DFT results

Within r2SCAN+rVV10, Bi4Sn7Te13 (P-1, triclinic) is found to have a modulus of rigidity of 24 GPa and an E of 58 GPa. Within r2SCAN+rVV10, Cs3Ag2GaS4 (P21/c, monoclinic) is found to have a magnetization M of 0.0 μ_B/atom. Within HSE06 hybrid DFT, AlSiS3 (P-31m, trigonal) is found to have a calculated direct band gap of 3.24 eV. Within r2SCAN meta-GGA, CuTa2O6 (Pbcn, orthorhombic) is found to have an average volume per atom of 11 Å³ per atom. CsAlO2 (I41/amd, tetragonal) was studied in r2SCAN meta-GGA, where its calculated band-gap energy equals 4.2 eV. Within r2SCAN+rVV10, NaAlTe2 (Ibam, orthorhombic) is found to have a magnetization M of 0.0 μ_B/atom. The (1 2 0) face of YAP (YAlO3) was studied in r2SCAN meta-GGA, where its surface energy equals 1.8 J/m2. Zn2Sb3As (P41) was studied in HSE06 hybrid DFT, where its calculated band-gap energy equals 0.8 eV.